Calculated properties

[HSE06] delafossite CuGaO2 (R-3m) (remark: doubtful: two programs disagree under PBEsol): mh* (harmonic average over directions) = 2.315 mₑ